| Crystal | Symmetry | System | Functional | Remark | Result |
|---|---|---|---|---|---|
| Gd2GeO5 | Pnma, orthorhombic | (001) slab, O-terminated, with Gd beneath | DFT-r2SCAN | - | surface energy 1.49 J/m² |
| Ta3C2 | R-3m | neutral Ta vacancy, site 3a at 0 0 0, Ta-rich | DFT-r2SCAN | - | unrelaxed formation energy 4.70 eV; change of net moment 0.0 μB |
| BaAg4Te3 | P4/mmm | (102) surface, ending in Ag over AgTe, from the bulk band edges | DFT-HSE06 | - | ionization potential 4.66 eV |
| Ti6Rh7Al16 | Fm-3m, cubic | (100) slab, terminated by a half layer of Rh, with Ti beneath | DFT-r2SCAN | - | tensile surface stress averaged over directions -1.0 N/m |
| CaRuO3 | Pnma | (001) surface, ending in 2 O over O | DFT-r2SCAN | - | moment within spheres of topmost atoms (Ru) 1.10 μB |
| K3Nb3O6(BO3)2 | P-62m | (10-10) surface, ending in half a plane of O over K, from the bulk band edges | DFT-r2SCAN | - | ionization potential 7.20 eV |
| BiCu3S4 | I-42m | (001) surface, ending in half a plane of Cu over 2 S | DFT-r2SCAN | - | tensile surface stress averaged over directions -0.1 N/m |
| alpha-quartz SiO2 | P3221 | C on Si's site | DFT-HSE06 | - | emission width at 300 K (electron capture at charge +1) 1.12 eV |
| Ba2GeO4 | P21/c, monoclinic | - | r2SCAN with HSE06 band edges | - | p type limit above valence band 1.11 eV |
| beta-Ca3Al2N4 | - | (110) slab, Ca-terminated, with N beneath, from the bulk band edges | DFT-r2SCAN | - | electron affinity 0.26 eV |
| Ba2Ge | Pnma | (100) surface, ending in Ba over Ba | DFT-r2SCAN | - | work function 1.87 eV |
| Y2(CN2)3 | C2/m, monoclinic | Zr_{Y} | r2SCAN with HSE06 band edges | further charges may be stable | zero phonon line (hole capture at charge 0) 2.59 eV; relaxation energy (hole capture at charge 0) 0.37 eV; mean phonon energy (hole capture at charge 0) 106 meV; lower bound on the Huang Rhys factor (hole capture at charge 0) 3.5; classical barrier to nonradiative capture (hole capture at charge 0) 3.29 eV; emission peak if radiative (hole capture at charge 0) 2.22 eV |